formula  symmetry  method  calculated smallest direct gap [eV]
ordered Na₀.₅Li₀.₅TaO₂  P3̄m1, no. 164  DFT (LDA)  1.599